Within RPBE, TiIrO4 [Cmmm] (remark: doubtful: it includes the strain energy of another functional's geometry) is found to have a ΔEf of -1.68 eV per atom. 3C-AlN was studied in PET-OMat-S (machine-learned potential), where its ΔEf equals -1.45 eV per atom. In experiments on AlN (P63mc), the formation enthalpy is -76.1 kcal/mol (298 K, dissociation pressure). cubic BaSrZr2O6 [#225] was studied in DFT-PBEsol (remark: doubtful: it includes the strain energy of another functional's geometry), where its ΔEf equals -3.37 eV per atom. trigonal SnSiO4 [#164] was studied in DFT-PBEsol, where its ΔEf equals -1.87 eV per atom. Within DFT-PBEsol, orthorhombic Bi2O3 [#43] is found to have a ΔEf of -1.21 eV per atom. As measured, Bi2O3 (P21/c) has a formation enthalpy of -137.1 kcal/mol (291 K). CdZn4S5 [R3m] was studied in DFT-PBEsol, where its ΔEf equals -0.76 eV per atom. Within SevenNet-l3i5 (machine-learned potential), rhombohedral Cs2LiLuCl6 [#166] is found to have a ΔEf of -2.18 eV per atom. CoNiGeSi [Pmn21] was studied in DFT-PBEsol, where its ΔEf equals -0.48 eV per atom.